Computed values

crystal & space group & functional & lifetime of electrons at 2 eV by G0W0 [fs] & inelastic mean free path of electrons at 2 eV by G0W0 [nm] & inelastic mean free path of electrons at 5 eV by G0W0 [nm] & lifetime of holes at 2 eV by G0W0 [fs] & inelastic mean free path of holes at 2 eV by G0W0 [nm] \\
\hline
CuPt$_3$Y$_2$ & P6$_3$/mmc & G₀W₀@r2SCAN & 6.5 & 1.3 & 0.4 & 9.1 & 1.7 \\